With DFT (r2SCAN), we obtain for Ta2CuS4 (space group No. 31) a density of 7.28 g/cm³, an energy above competing phases of -4 meV/atom, a cohesive energy of 5.61 eV/atom and a states at Fermi level of 0.28 per eV per atom.

Calculations on Sc2CF (space group No. 141) with DFT (r2SCAN) yield a density of 3.93 g/cm³, an energy above competing phases of 101 meV/atom, a cohesive energy of 5.94 eV/atom and a states at Fermi level of 0.35 per eV per atom.

Calculations on Al7Rh5Sc (space group No. 44) with DFT (PBEsol) yield a density of 6.33 g/cm³, an energy above competing phases of 219 meV/atom and a states at Fermi level of 0.48 per eV per atom.

Calculations on W8Hg3Se16 (space group No. 164) with r2SCAN+rVV10 yield a density of 9.04 g/cm³, an energy above competing phases of 33 meV/atom and a cohesive energy of 4.68 eV/atom.

Calculations on IrGe (space group No. 62) with DFT (r2SCAN) yield a density of 14.05 g/cm³, a cohesive energy of 5.84 eV/atom and a states at Fermi level of 0.521 per eV per atom.

Calculations on monoclinic AlGaO3 (space group No. 12) with DFT (r2SCAN) yield a density of 4.89 g/cm³, an energy above competing phases of 2 meV/atom and a cohesive energy of 5.69 eV/atom.

With r2SCAN+rVV10, we obtain for VCuKRbSe4 (space group No. 22) a density of 4.16 g/cm³, an energy above competing phases of 2 meV/atom and a cohesive energy of 3.76 eV/atom.

Calculations on SrAu4Zn2 (space group I4/mmm) with DFT (r2SCAN) yield a density of 12.51 g/cm³, an energy above competing phases of 31 meV/atom, a cohesive energy of 3.11 eV/atom and a states at Fermi level of 0.25 per eV per atom.

With optB86b-vdW, we obtain for MoWAs4Te4 (space group No. 51) a density of 6.96 g/cm³ and an energy above competing phases of 40 meV/atom.

Calculations on Sr6Ti5IrV11MoO48 (space group P1) with DFT (r2SCAN) yield a density of 3.83 g/cm³, an energy above competing phases of 10 meV/atom and a cohesive energy of 6.08 eV/atom.

Calculations on Zn2Ba8Li6NF23 (space group No. 139) with DFT (r2SCAN) yield a density of 5.43 g/cm³, an energy above competing phases of 65 meV/atom and a cohesive energy of 4.85 eV/atom.

Calculations on BeAlVO4 (space group Pnma) with DFT (r2SCAN) yield a density of 4.07 g/cm³, an energy above competing phases of 12 meV/atom and a cohesive energy of 6.32 eV/atom.

Calculations on CsGe6Nb24Te24 (space group No. 10) with r2SCAN+rVV10 yield a density of 6.56 g/cm³, an energy above competing phases of -1 meV/atom, a cohesive energy of 5.13 eV/atom and a states at Fermi level of 0.12 per eV per atom.

Calculations on Zn2Cd5Hg2Te3Se6 (space group No. 1) with r2SCAN+rVV10 yield a density of 6.21 g/cm³, an energy above competing phases of 37 meV/atom and a cohesive energy of 2.52 eV/atom.

With r2SCAN+U, we obtain for calcium vanadate apatite Ca5V3O13H (space group No. 173) (ISPIN = 1) a density of 3.22 g/cm³. When Ca5V3O13H (apatite, P63/m) is measured, the density is 3.204 g/cm³ (X-ray density, from lattice parameters).

Calculations on Pd7Al13 (space group Pm) with DFT (r2SCAN) yield a density of 5.65 g/cm³, an energy above competing phases of 13 meV/atom, a cohesive energy of 4.47 eV/atom and a states at Fermi level of 0.19 per eV per atom.

Calculations on NaRuO3 (space group Pn-3) with DFT (r2SCAN) yield a density of 4.45 g/cm³, an energy above competing phases of 51 meV/atom and a cohesive energy of 4.54 eV/atom.

Calculations on Tc9Al8Ge10 (space group I4mm) with DFT (r2SCAN) yield a density of 7.92 g/cm³, an energy above competing phases of 22 meV/atom, a cohesive energy of 5.00 eV/atom and a states at Fermi level of 0.18 per eV per atom.

Calculations on Pd9TaTi6 (space group No. 123) with DFT (r2SCAN) yield a density of 9.50 g/cm³, an energy above competing phases of 23 meV/atom, a cohesive energy of 5.11 eV/atom and a states at Fermi level of 0.76 per eV per atom.

Calculations on InHg2LiTe4 (space group No. 121) with r2SCAN+rVV10 yield a density of 6.39 g/cm³, an energy above competing phases of 4 meV/atom and a cohesive energy of 2.42 eV/atom.

Calculations on CoAuO2 (space group P63/mmc) (no spin) with r2SCAN+rVV10 yield a density of 11.03 g/cm³ and a cohesive energy of 4.59 eV/atom.

Calculations on Ta10Ir2Ga3 (space group Pnnm) with DFT (r2SCAN) yield a density of 16.00 g/cm³, an energy above competing phases of 53 meV/atom, a cohesive energy of 7.23 eV/atom and a states at Fermi level of 0.66 per eV per atom.

Calculations on Cs2SnI6O18 (space group No. 148) with DFT (r2SCAN) yield a density of 5.05 g/cm³, an energy above competing phases of -19 meV/atom and a cohesive energy of 3.08 eV/atom.

With DFT (r2SCAN), we obtain for ZrSc4N5 (space group No. 71) a density of 4.93 g/cm³, an energy above competing phases of 4 meV/atom, a cohesive energy of 6.74 eV/atom and a states at Fermi level of 0.14 per eV per atom.